Calculated properties

- amorphous HfO2 at an OH density of 6.7 per nm² with adsorbed Mo(cht)(CO)2*, formed by loss of CO from Mo(cht)(CO)3, reaction Mo(cht)(CO)2* + H2 → Mo(cht)(CO)(H2)* + CO (with further changes of bonds), simulation cell cross-section 1.19 nm²: HSE06-D3(BJ)//r²SCAN+rVV10 (remark: not checked against measurements; one patch of a glass that a learned potential made; the precursor's own reaction is doubtful; the reference surface relaxed to a lower form; the surface rearranged as it relaxed) reaction energy (from the separated reactants to the adsorbed products) 1.28 eV
- methylated amorphous SiO2 (a model of SiOCH), with 2.8 Si-CH3 and 1.4 OH per nm², carrying the product of O-H* + Mo(PhEt)2 → O-Mo(PhEt)(PhEt·H)*, reaction Mo(PhEt)(PhEt·H)* + H2 → MoH(PhEt)(PhEt·H)* + H* (with that H on an atom that held the fragment), 1.45 nm² cell: optB88-vdW//r²SCAN+rVV10 (remark: not checked against measurements; a product has no bond to the surface, and might desorb; one patch of a glass that a learned potential made; other bonds change too; the precursor's own reaction is doubtful; the slab may have a lower form) reaction energy (from the separated reactants to the adsorbed products) -0.12 eV
- clean (100)-oriented TiN surface, reaction [C2H5S2]* + MoCl5 → Cl* + [C2H5S2]MoCl4* at a full inhibitor layer of 1,2-ethanedithiol (bound by ethanedithiol → C2H5S2* + ½ H2; 3.4 per nm²), less one molecule per cell,, simulation cell cross-section 1.78 nm²: optB88-vdW//r²SCAN+rVV10 (remark: not checked against measurements; in the adsorbed product the ligand only bridges to the surface; other bonds change too; the reference layer relaxed to a lower form) reaction energy (from the separated reactants to the adsorbed products) -3.66 eV